tetragonal ordered Mg2Sn0.5Ge0.5 (space group P4/mmm, No. 123) by SCAN => ΔH_mix relative to Mg2Ge (Fm-3m) and Mg2Sn (Fm-3m) 18.39 meV atom⁻¹
cubic ordered Mg2Sn0.75Ge0.25 (space group Pm-3m, No. 221) by PW91 (remark: doubtful: it includes the strain energy of another functional's geometry) => ΔH_mix relative to Mg2Ge (Fm-3m) and Mg2Sn (Fm-3m) 11.43 meV atom⁻¹